Calculated properties

Crystal, Case, Method, Remark, Result
"Cl-covered Ta(110) at a coverage of 19.6 Cl atoms/nm², starting from the clean surface", "reaction Cl(g) → Cl(surface), 0.92 nm² slab cell", RPBE//r2SCAN+rVV10, "r2SCAN+rVV10 missed its lab check; a rebuilt layer, which a real surface needn't reach", ΔE_r averaged over coverage from 0 to this value -2.96 eV
"hydroxylated rutile SnO2(110) bearing 4.7 terminal and 4.7 bridging OH nm⁻², in which Br has replaced 0.8 OH nm⁻²", "reaction OH(surface) + 1/2 Br2(g) → Br(surface) + 1/2 O2(g) + 1/2 H2(g), 1.29 nm² slab cell", r2SCAN+rVV10, not checked against measurements; sensitive to the slab's thickness, ΔE_r averaged over coverage from 0 to this value 1.46 eV
"fluorinated anatase TiO2(101), with 5.2 terminal F and 5.2 bridging F per nm², after replacing 1.7 O per nm² by 2 F each", "reaction O(surface) + 2 HF(g) → 2 F(surface) + H2O(g), 1.16 nm² cell", rev-vdW-DF2//r2SCAN+rVV10, "not checked against measurements; a rebuilt layer, which a real surface needn't reach", ΔE_r averaged over coverage from 0 to this value -0.63 eV; mean ΔE_rxn from 0.9 nm⁻² up to this coverage -1.06 eV
"initially bare NiSi(010) surface (Pnma, shortest axis b) at an adsorbed S coverage of 7.1 nm⁻²", "reaction 1/2 S2(g) → S(surface), 1.13 nm² slab cell", r2SCAN+rVV10, "not checked against measurements; a rebuilt layer, which a real surface needn't reach; the starting surface has a lower form", ΔE_r averaged over coverage from 0 to this value -2.51 eV; mean ΔE_rxn from 3.5 nm⁻² up to this coverage -2.18 eV